Computed values

SrCa2PuTe4 [P2/m] by r²SCAN+rVV10 -> net magnetic moment μ 0.7 μ_B/atom
LiSmO₂ [P2₁/c] by r2SCAN -> mean atoms-in-molecules (AIM) basin volume for Li 2.9 Å³, mean atoms-in-molecules (AIM) basin volume for Sm 15.1 Å³, mean atoms-in-molecules (AIM) basin volume for O 14.6 Å³